First-principles data

hybrid DFT (HSE06) predicts that Tl<sub>2</sub>VF<sub>4</sub> (space group I4/mmm) has a theoretical bandgap of 1.6 eV.
hybrid DFT (HSE06) gives Mn3B7O13Cl (space group F-43c) a theoretical bandgap of 5.4 eV.